Computed values

A Ga atom occupying a W lattice site in strontium tungsten oxide (SrWO4) [No. 15] (1 in 4) was studied in AM05+U, where its net spin magnetization integrated over the cell equals 3 μB and its maximum local spin moment equals 0.575 μB. Within EV93, Mn substituting for Os in α-OsP4 [P21/c] (1 in 6) is found to have a net spin magnetization integrated over the cell of 1 μB and a maximum local spin moment of 1.115 μB. An In atom occupying a vanadium lattice site in O7 Si2 Sr1 V1 [No. 11] (1 in 4) was studied in r²SCAN, where its net spin magnetization integrated over the cell equals 2 μB and its maximum local spin moment equals 0.556 μB. Within OFR2, a Se atom occupying a Br lattice site (site 1 of 2) in thallium rhenium bromide (Tl2ReBr6) [No. 12] (1 in 24) (remark: not the ground state) is found to have a net spin magnetization integrated over the cell of 11 μB and a maximum local spin moment of 2.326 μB. A Na atom occupying a Hf lattice site in hafnium sulfide (HfS3) [No. 11] (1 in 8) was studied in rVV10, where its net spin magnetization integrated over the cell equals 0.932 μB and its maximum local spin moment equals 0.130 μB. Within optB88-vdW, a Ni atom occupying a Ga lattice site in wurtz-stannite AgCd2GaS4 (1 in 4) is found to have a net spin magnetization integrated over the cell of 3 μB and a maximum local spin moment of 1.399 μB. A neutral missing P atom (next to 3 Ag, 1 Cd and 3 La) in lanthanum silver cadmium phosphide (LaAgCdP2) [No. 156] (45-atom cell) was studied in r²SCAN0 (remark: doubtful), where its net spin magnetization integrated over the cell equals 1 μB. N substituting for O (5-fold site) in Rb2Sb2Al2O7 [P-3m1] (1 in 14) was studied in r²SCAN, where its net spin magnetization integrated over the cell equals 1 μB and its maximum local spin moment equals 0.585 μB. Within r²SCAN, a P atom occupying a Se lattice site in Ag1 Al1 S1 Se1 [No. 24] (1 in 8) is found to have a net spin magnetization integrated over the cell of 1 μB and a maximum local spin moment of 0.294 μB. Within HSE06, an In atom occupying a Cr lattice site in francium chromium selenide (Fr2CrSe2) [No. 72] (1 in 6) is found to have a net spin magnetization integrated over the cell of 21 μB and a maximum local spin moment of 3.862 μB. A Ti atom occupying an Y lattice site in yttrium aluminum oxide (YAlO3) [No. 167] (1 in 8) was studied in PBEsol, where its net spin magnetization integrated over the cell equals 1 μB and its maximum local spin moment equals 0.786 μB. Within r²SCAN, a neutral As vacancy (site 2 of 3) in In8P5As3 [P3m1] (48-atom cell) (remark: doubtful) is found to have a net spin magnetization integrated over the cell of 0.333 μB and a maximum local spin moment of 0.034 μB. A W atom occupying a Mo lattice site (site 2 of 2) in copper molybdenum oxide (Cu3Mo2O9) [No. 2] (1 in 4) was studied in EV93 (remark: doubtful: the moment doesn't fit the electron count, so bands are partly filled on this k-mesh), where its net spin magnetization integrated over the cell equals 3.636 μB and its maximum local spin moment equals 0.566 μB. A substitutional Na impurity in hexagonal diamond Si [No. 194] (1 in 36) was studied in r²SCAN (remark: doubtful: the moment doesn't fit the electron count, so bands are partly filled on this k-mesh), where its net spin magnetization integrated over the cell equals 0.777 μB and its maximum local spin moment equals 0.052 μB. Within PBEsol+U, a P atom occupying an O lattice site (site 3 of 4) in ordered Mg0.25Zn0.75O [No. 26] (1 in 16) (remark: doubtful) is found to have a net spin magnetization integrated over the cell of 0.371 μB and a maximum local spin moment of 0.097 μB. Within MS-PBEl, a neutral Ga-on-Si antisite defect (site 2 of 2) in Cu1 Ga1 O6 Si2 [No. 146] (40-atom cell) is found to have a net spin magnetization integrated over the cell of 1 μB and a maximum local spin moment of 0.251 μB.